First-principles data

formula & space group & functional & remark & enthalpy of formation [eV per atom] & measured \\
\hline
LuY & Pm-3m & SevenNet-l3i5 (machine-learned potential) & - & 0.07 & - \\
LiF$_2$H & No. 166 & revPBE+D3(BJ) & - & -2.29 & formation enthalpy -225.22 kcal/mol (298 K) \\
Ga$_5$P$_4$As & No. 119 & WC & - & -0.38 & - \\
Cd$_2$Zn$_2$SeTe$_3$ & No. 5 & optB86b-vdW & doubtful: it includes the strain energy of another functional's geometry & -0.43 & - \\